Relaxed structures from a DFT study of interstitial N at the perfect basal screw dislocation in GaN (P63mc)

They can include metastable forms and reference structures, such as a clean host or a free molecule. Learned potentials proposed many of the starting structures, and made any amorphous part.

The defect in the dipole's cell (Ga288N289, charge +1), relaxed in r2SCAN:
577
Lattice="16.6421 -15.5336 1.5917 16.5744 15.5336 -1.592 0 0 12.7345" pbc="T T T"
N 23.268 7.44 -0.664
Ga 23.265 5.492 -0.563
Ga 10.364 8.082 -0.636
N 12.205 7.452 -0.48
Ga 21.43 8.094 -0.5
N 21.436 10.044 -0.487
Ga 12.209 10.664 -0.501
N 21.43 4.865 -0.382
Ga 12.219 5.5 -0.418
N 17.739 7.457 -0.4
Ga 15.898 8.091 -0.398
N 15.9 10.042 -0.407
Ga 17.739 10.68 -0.397
N 15.906 4.864 -0.308
Ga 17.739 5.508 -0.312
N 17.734 12.63 -0.327
Ga 15.897 13.264 -0.311
N 26.14 1.947 -0.168
N 12.203 2.264 -0.18
Ga 21.389 2.914 -0.224
N 17.723 2.272 -0.122
Ga 15.89 2.915 -0.137
N 15.925 -0.318 0.142
Ga 17.752 0.325 0.12
N 21.446 -0.321 0.212
Ga 12.238 0.319 0.185
N 3.863 2.273 0.203
Ga 29.747 2.923 0.187
N 17.765 -2.904 0.325
Ga 15.926 -2.267 0.302
Ga 23.262 0.331 0.277
N 12.242 -2.917 0.394
Ga 21.45 -2.275 0.417
N 10.427 -0.323 0.382
Ga 10.411 -2.265 0.539
Ga 23.301 -4.863 0.65
N 23.289 -2.905 0.622
Ga 7.611 2.903 0.557
N 7.614 4.853 0.605
N 10.403 -5.504 0.667
Ga 26.043 5.454 0.67
N 27.009 -5.494 0.922
N 25.791 2.501 0.894
N 9.43 7.444 0.942
Ga 24.202 8.084 0.905
Ga 6.701 -4.847 0.951
N 6.691 -2.894 0.971
Ga 27.018 -2.286 1.033
N 24.184 4.866 1.049
Ga 9.444 5.489 0.96
N 26.992 -0.311 1.129
N 20.501 7.46 1.107
Ga 13.135 8.086 1.119
N 13.137 10.037 1.096
Ga 20.503 10.683 1.119
N 28.847 -2.916 1.182
Ga 4.855 -2.27 1.176
N 9.393 2.249 1.243
N 13.147 4.861 1.198
Ga 20.496 5.513 1.209
N 14.975 7.454 1.193
Ga 18.66 8.096 1.184
N 18.664 10.045 1.186
Ga 14.975 10.676 1.184
Ga 6.646 0.351 1.315
Ga 23.922 2.954 1.281
N 18.663 4.87 1.288
Ga 14.981 5.503 1.269
N 14.97 12.628 1.264
Ga 18.659 13.268 1.272
N 4.838 -0.319 1.387
N 32.533 -0.318 1.436
Ga 28.815 0.327 1.37
N 20.469 2.276 1.421
Ga 13.134 2.913 1.401
Ga 18.637 2.92 1.449
Ga 1.149 0.327 1.47
N 14.967 2.271 1.468
N 14.998 -13.264 1.718
Ga 18.685 -12.613 1.745
N 18.682 -0.316 1.737
Ga 14.996 0.322 1.716
N 13.173 -0.322 1.792
Ga 20.505 0.335 1.756
N 28.773 2.288 1.769
Ga 4.798 2.925 1.834
N 18.699 -10.663 1.907
Ga 15.025 -10.026 1.918
N 15.006 -2.906 1.909
Ga 18.685 -2.267 1.909
N 13.182 -10.669 1.996
Ga 20.537 -10.023 1.994
N 15.01 -8.079 1.992
Ga 18.695 -7.44 2.005
N 18.694 -5.49 1.998
Ga 15.009 -4.853 1.995
N 20.524 -2.905 2.008
Ga 13.167 -2.27 1.959
N 24.269 -0.288 2.02
Ga 9.444 0.322 1.964
N 6.592 2.242 2.02
N 20.533 -8.074 2.09
Ga 13.175 -7.433 2.061
N 13.171 -5.491 2.078
Ga 20.533 -4.858 2.067
N 9.463 -8.119 2.249
N 9.462 -2.906 2.172
Ga 24.236 -2.254 2.216
Ga 27.071 3.079 2.242
Ga 6.664 5.487 2.186
Ga 24.235 -7.454 2.294
N 24.239 -5.496 2.26
Ga 9.471 -4.853 2.269
N 27.016 4.969 2.268
N 7.635 -5.497 2.521
Ga 26.075 -4.861 2.501
N 23.263 7.467 2.529
Ga 10.365 8.082 2.546
N 26.061 -2.901 2.578
Ga 7.64 -2.253 2.551
N 10.389 4.852 2.592
Ga 23.248 5.534 2.655
N 12.206 7.452 2.703
Ga 21.421 8.105 2.685
N 21.433 10.052 2.696
Ga 12.21 10.668 2.681
N 3.922 -2.9 2.767
Ga 29.777 -2.267 2.798
N 7.686 -0.31 2.758
Ga 26.03 0.335 2.768
Ga 10.378 2.908 2.832
N 21.417 4.883 2.811
Ga 12.22 5.5 2.765
N 17.738 7.459 2.784
Ga 15.897 8.092 2.784
N 15.9 10.042 2.774
Ga 17.739 10.681 2.786
N 29.766 -0.31 2.943
N 23.121 2.256 2.91
N 15.904 4.865 2.875
Ga 17.737 5.51 2.872
N 17.735 12.631 2.855
Ga 15.898 13.264 2.871
N 2.078 -0.316 3.036
Ga 3.904 0.339 3.025
Ga 31.605 0.319 3.041
N 12.204 2.264 3.003
Ga 15.887 2.916 3.046
Ga 21.328 2.937 3.014
N 17.72 2.275 3.064
N 17.76 -13.261 3.313
Ga 15.935 -12.616 3.318
N 15.924 -0.317 3.326
Ga 17.75 0.327 3.304
N 21.43 -0.324 3.4
Ga 12.238 0.319 3.368
N 3.863 2.273 3.385
Ga 29.773 2.922 3.375
N 15.941 -10.668 3.496
Ga 17.779 -10.024 3.505
N 17.764 -2.904 3.508
Ga 15.925 -2.265 3.486
Ga 23.232 0.336 3.492
N 21.465 -10.658 3.586
Ga 12.287 -9.982 3.618
N 17.771 -8.076 3.59
Ga 15.933 -7.438 3.584
N 15.931 -5.49 3.589
Ga 17.77 -4.854 3.581
N 12.243 -2.917 3.578
Ga 21.449 -2.276 3.601
N 10.428 -0.322 3.565
N 25.983 2.265 3.634
N 12.25 -8.052 3.666
Ga 21.465 -7.444 3.695
N 21.467 -5.49 3.674
Ga 12.242 -4.862 3.678
Ga 10.411 -2.265 3.722
Ga 7.612 2.902 3.739
Ga 10.396 -7.45 3.826
N 10.401 -5.5 3.847
Ga 23.304 -4.851 3.827
N 23.293 -2.89 3.796
N 7.614 4.852 3.788
N 23.301 -8.092 3.863
Ga 26.034 5.551 3.889
N 27.011 -5.496 4.103
Ga 6.699 -4.842 4.132
Ga 9.444 5.488 4.143
N 9.43 7.442 4.123
Ga 24.192 8.115 4.1
N 6.691 -2.89 4.152
Ga 27.019 -2.27 4.207
N 24.215 4.874 4.218
N 27.03 -0.32 4.329
Ga 24.199 2.924 4.332
N 20.498 7.468 4.294
Ga 13.135 8.085 4.301
N 13.139 10.036 4.277
Ga 20.503 10.685 4.304
N 28.851 -2.914 4.362
Ga 4.854 -2.268 4.359
N 9.393 2.249 4.426
N 13.147 4.86 4.381
Ga 20.488 5.524 4.404
N 14.976 7.454 4.376
Ga 18.657 8.099 4.37
N 18.664 10.047 4.37
Ga 14.978 10.673 4.367
N 14.976 12.624 4.447
Ga 6.646 0.351 4.499
N 18.658 4.873 4.474
Ga 14.981 5.503 4.453
Ga 18.661 13.268 4.455
N 4.839 -0.318 4.569
N 32.535 -0.318 4.614
Ga 28.845 0.321 4.56
N 20.438 2.272 4.626
Ga 13.133 2.913 4.585
Ga 18.619 2.923 4.646
Ga 1.151 0.327 4.651
N 14.966 2.272 4.653
N 15.008 -13.266 4.894
Ga 18.686 -12.612 4.925
N 18.673 -0.319 4.923
Ga 14.995 0.323 4.9
Ga 20.492 0.332 4.946
N 28.814 2.271 4.944
N 13.172 -0.321 4.976
Ga 4.799 2.925 5.015
N 18.7 -10.662 5.089
Ga 15.029 -10.023 5.105
N 15.006 -2.905 5.093
Ga 13.167 -2.269 5.142
Ga 18.683 -2.27 5.093
Ga 9.444 0.321 5.148
N 13.191 -10.667 5.177
Ga 20.537 -10.023 5.176
N 15.01 -8.076 5.178
Ga 18.695 -7.439 5.188
N 18.694 -5.489 5.181
Ga 15.009 -4.852 5.18
N 20.523 -2.905 5.192
N 24.281 -0.307 5.192
N 6.593 2.242 5.203
Ga 26.997 2.928 5.194
N 20.533 -8.074 5.272
Ga 13.175 -7.428 5.255
N 13.171 -5.487 5.267
Ga 20.533 -4.859 5.25
N 9.455 -8.052 5.449
N 24.24 -5.495 5.438
N 9.462 -2.902 5.356
Ga 24.241 -2.262 5.397
N 27.001 4.868 5.406
Ga 6.664 5.485 5.368
Ga 24.235 -7.453 5.474
Ga 9.472 -4.849 5.453
N 7.63 -5.475 5.708
Ga 26.078 -4.861 5.68
Ga 7.639 -2.253 5.735
N 23.264 7.454 5.71
Ga 10.366 8.076 5.727
N 26.067 -2.905 5.755
N 10.389 4.851 5.776
Ga 23.261 5.506 5.819
N 7.685 -0.31 5.943
Ga 26.049 0.319 5.934
Ga 12.22 5.498 5.949
N 12.207 7.449 5.885
Ga 21.426 8.102 5.872
N 21.434 10.051 5.881
Ga 12.212 10.662 5.863
N 3.923 -2.899 5.951
Ga 29.783 -2.275 5.979
N 23.192 2.248 6.004
Ga 10.377 2.908 6.016
N 21.426 4.877 5.989
N 17.738 7.459 5.97
Ga 15.898 8.09 5.969
N 15.902 10.04 5.957
Ga 17.741 10.68 5.97
N 17.739 12.63 6.039
N 29.788 -0.323 6.129
N 15.903 4.865 6.06
Ga 17.736 5.511 6.06
Ga 15.903 13.261 6.054
N 2.08 -0.316 6.217
Ga 3.905 0.339 6.208
Ga 31.617 0.319 6.225
N 12.203 2.264 6.187
Ga 15.883 2.916 6.234
Ga 21.389 2.928 6.164
N 17.713 2.273 6.256
N 17.765 -13.261 6.494
Ga 15.941 -12.617 6.501
N 15.92 -0.318 6.511
Ga 17.745 0.326 6.49
Ga 29.77 2.918 6.538
N 21.441 -0.323 6.578
Ga 12.238 0.319 6.553
N 3.868 2.274 6.567
N 15.946 -10.669 6.679
Ga 17.782 -10.024 6.688
N 17.762 -2.905 6.692
Ga 15.923 -2.266 6.67
N 10.427 -0.321 6.75
Ga 23.248 0.342 6.65
N 25.988 2.242 6.724
N 21.465 -10.659 6.768
Ga 12.261 -10.018 6.796
N 12.24 -8.073 6.849
N 17.772 -8.076 6.774
Ga 15.935 -7.438 6.769
N 15.931 -5.49 6.773
Ga 17.769 -4.854 6.765
N 12.244 -2.911 6.763
Ga 21.453 -2.277 6.781
Ga 21.464 -7.447 6.878
N 21.466 -5.494 6.857
Ga 12.245 -4.853 6.865
Ga 10.411 -2.264 6.907
Ga 7.61 2.903 6.924
N 23.301 -8.095 7.044
Ga 10.403 -7.427 7.021
N 10.405 -5.484 7.036
Ga 23.304 -4.858 7.007
N 23.293 -2.899 6.974
N 7.613 4.853 6.972
Ga 26.05 5.51 7.034
N 27.014 -5.504 7.282
Ga 6.697 -4.836 7.321
N 6.689 -2.886 7.34
Ga 9.444 5.487 7.327
N 9.432 7.441 7.308
Ga 24.199 8.097 7.278
Ga 27.023 -2.281 7.38
N 24.225 4.854 7.393
N 28.855 -2.922 7.544
Ga 4.853 -2.267 7.545
N 27.045 -0.332 7.501
Ga 24.216 2.904 7.465
N 20.501 7.461 7.477
Ga 13.136 8.081 7.484
N 13.141 10.03 7.46
Ga 20.504 10.683 7.489
N 9.392 2.25 7.611
N 13.147 4.86 7.566
Ga 14.981 5.502 7.638
Ga 20.498 5.514 7.582
N 14.976 7.452 7.561
Ga 18.66 8.096 7.555
N 18.664 10.046 7.555
Ga 14.98 10.67 7.55
N 14.983 12.62 7.63
Ga 18.66 13.267 7.641
Ga 28.86 0.309 7.735
Ga 6.645 0.351 7.684
N 18.665 4.87 7.656
N 4.837 -0.317 7.755
N 32.545 -0.322 7.797
Ga 1.158 0.326 7.834
N 14.964 2.271 7.84
N 20.468 2.271 7.789
Ga 13.132 2.913 7.771
Ga 18.641 2.92 7.821
N 15.017 -13.266 8.073
Ga 18.692 -12.612 8.106
N 18.679 -0.319 8.104
Ga 14.994 0.323 8.086
Ga 20.5 0.331 8.121
N 28.834 2.258 8.11
N 13.171 -0.321 8.161
Ga 4.797 2.924 8.201
N 18.702 -10.663 8.273
Ga 15.026 -10.025 8.285
N 15.005 -2.907 8.278
Ga 13.168 -2.268 8.328
Ga 18.684 -2.27 8.275
Ga 9.444 0.322 8.332
Ga 27.016 2.921 8.254
N 13.191 -10.672 8.354
Ga 20.539 -10.024 8.359
N 15.01 -8.078 8.36
Ga 13.173 -7.439 8.434
Ga 18.695 -7.44 8.372
N 13.171 -5.494 8.45
N 18.693 -5.491 8.364
Ga 15.009 -4.855 8.364
Ga 20.533 -4.862 8.432
N 20.522 -2.909 8.37
N 24.288 -0.322 8.364
N 6.591 2.243 8.388
N 20.533 -8.076 8.455
N 9.461 -2.901 8.541
N 9.463 -8.08 8.623
N 24.239 -5.508 8.617
Ga 9.47 -4.847 8.64
Ga 24.241 -2.276 8.572
N 27.011 4.853 8.569
Ga 6.664 5.485 8.554
Ga 24.234 -7.462 8.656
N 7.633 -5.486 8.89
Ga 26.075 -4.879 8.856
N 26.064 -2.927 8.923
Ga 7.639 -2.251 8.921
N 23.27 7.442 8.89
Ga 10.365 8.079 8.914
N 10.389 4.852 8.961
Ga 23.272 5.491 8.991
Ga 12.218 10.652 9.047
N 3.922 -2.9 9.136
N 7.685 -0.308 9.128
Ga 26.059 0.31 9.074
Ga 12.219 5.499 9.133
N 12.207 7.451 9.071
Ga 21.431 8.094 9.053
N 15.901 10.04 9.144
N 21.436 10.045 9.065
Ga 29.791 -2.285 9.158
N 23.204 2.232 9.182
Ga 10.377 2.909 9.201
N 15.906 4.864 9.244
N 21.435 4.87 9.171
Ga 17.739 5.507 9.241
N 17.739 7.457 9.153
Ga 15.898 8.089 9.153
Ga 17.74 10.679 9.155
N 17.735 12.63 9.225
Ga 15.898 13.262 9.242
N 29.802 -0.334 9.307
Ga 21.402 2.92 9.338
N 2.077 -0.316 9.407
Ga 3.903 0.339 9.395
Ga 31.629 0.314 9.404
N 12.202 2.264 9.372
N 17.723 2.272 9.432
Ga 15.889 2.915 9.415
N 17.777 -13.262 9.674
Ga 15.957 -12.616 9.673
N 15.924 -0.318 9.694
Ga 12.237 0.32 9.737
Ga 17.751 0.325 9.672
Ga 29.82 2.914 9.682
N 21.438 -0.332 9.755
Ga 23.243 0.323 9.812
N 26.015 2.243 9.81
N 3.864 2.274 9.754
N 15.946 -10.668 9.86
Ga 17.782 -10.024 9.871
Ga 17.77 -4.855 9.949
N 12.243 -2.917 9.946
N 17.765 -2.905 9.876
Ga 15.925 -2.267 9.854
N 10.427 -0.322 9.934
N 21.464 -10.659 9.954
Ga 12.267 -10.024 9.971
N 12.242 -8.08 10.032
N 17.773 -8.076 9.958
Ga 15.934 -7.439 9.951
N 15.932 -5.492 9.957
N 21.46 -5.499 10.04
Ga 12.243 -4.861 10.047
Ga 21.449 -2.286 9.959
Ga 21.462 -7.452 10.062
N 23.283 -2.925 10.141
Ga 10.411 -2.265 10.091
Ga 7.61 2.902 10.108
N 23.301 -8.092 10.231
Ga 10.402 -7.445 10.199
N 10.403 -5.497 10.218
Ga 23.299 -4.877 10.183
N 7.613 4.853 10.157
Ga 26.054 5.49 10.207
N 27.012 -5.498 10.471
Ga 6.7 -4.844 10.503
N 6.69 -2.891 10.523
Ga 27.034 -2.333 10.531
Ga 9.443 5.489 10.511
N 9.43 7.444 10.493
Ga 24.202 8.087 10.458
N 27.068 -0.386 10.622
Ga 24.236 2.897 10.63
N 24.231 4.843 10.577
N 28.867 -2.933 10.726
Ga 4.854 -2.269 10.729
N 13.147 4.861 10.75
N 14.976 7.452 10.745
N 20.502 7.458 10.659
Ga 13.136 8.082 10.671
Ga 18.661 8.095 10.737
N 13.139 10.032 10.651
N 18.665 10.044 10.739
Ga 14.977 10.672 10.736
Ga 20.505 10.681 10.671
N 9.392 2.25 10.795
N 18.666 4.868 10.839
Ga 14.982 5.502 10.821
Ga 20.5 5.511 10.76
N 14.972 12.624 10.817
Ga 18.66 13.267 10.825
N 4.837 -0.319 10.939
Ga 28.877 0.285 10.906
Ga 6.645 0.351 10.868
N 32.533 -0.32 10.993
Ga 1.15 0.326 11.024
N 14.967 2.271 11.02
N 20.471 2.264 10.963
Ga 13.134 2.913 10.953
Ga 18.643 2.918 11.001
N 15.05 -13.271 11.245
Ga 27.178 2.913 11.223
Ga 18.685 -12.614 11.296
N 13.173 -0.322 11.344
N 18.683 -0.32 11.288
Ga 14.996 0.322 11.268
Ga 20.507 0.324 11.304
N 28.931 2.233 11.255
Ga 4.797 2.925 11.386
N 13.193 -10.677 11.534
N 18.699 -10.664 11.458
Ga 15.029 -10.026 11.468
Ga 20.536 -10.025 11.545
N 15.011 -8.079 11.544
N 18.695 -5.49 11.549
Ga 15.008 -4.857 11.547
N 15.005 -2.909 11.461
Ga 13.167 -2.269 11.511
Ga 18.686 -2.271 11.46
N 24.226 -0.386 11.532
Ga 9.443 0.322 11.516
N 20.533 -8.077 11.641
Ga 13.172 -7.444 11.616
Ga 18.695 -7.44 11.557
N 13.17 -5.499 11.633
Ga 20.535 -4.861 11.618
N 20.527 -2.907 11.558
N 6.591 2.242 11.572
N 9.462 -2.907 11.725
Ga 24.204 -2.328 11.748
N 27.011 4.788 11.747
Ga 6.664 5.487 11.738
N 9.467 -8.1 11.806
Ga 24.234 -7.454 11.843
N 24.238 -5.493 11.808
Ga 9.471 -4.854 11.822
Ga 26.078 -4.865 12.049
N 7.635 -5.495 12.072
N 26.066 -2.895 12.114
Ga 7.64 -2.254 12.104
N 10.389 4.852 12.144
Ga 26.022 0.021 12.157
N 3.922 -2.902 12.319
N 7.685 -0.311 12.31
Ga 29.778 -2.281 12.351
N 23.222 2.24 12.391
Ga 10.378 2.909 12.384
N 29.769 -0.325 12.512
N 2.077 -0.317 12.59
Ga 3.903 0.338 12.578
Ga 31.603 0.32 12.599
N 17.762 -13.262 12.867
Ga 15.935 -12.621 12.874
N 15.941 -10.672 13.047
N 21.464 -10.658 13.138
Ga 17.779 -10.026 13.056
N 17.772 -8.077 13.141
Ga 15.935 -7.439 13.135
N 15.932 -5.491 13.14
Ga 17.77 -4.854 13.132
Ga 12.267 -10.03 13.159
N 12.239 -8.088 13.217
Ga 21.463 -7.448 13.247
N 21.464 -5.494 13.226
Ga 12.241 -4.861 13.229
N 23.301 -8.091 13.415
Ga 10.398 -7.453 13.383
